Calculated properties

Crystal & Case & Functional & Remark & Adsorption energy (negative if bound) [eV] \\
\hline
AlCl3 adsorbed on β-Si3N4(0001) with 6.0 OH and 6.0 NH per nm² & coverage 0.67 per nm², intact & HSE06-D3//r2SCAN+rVV10 & not checked against measurements; counts from the monomer, though the vapour can be largely dimers; the surface is metastable, as it has a lower form; a bond of the surface opens & -2.30 \\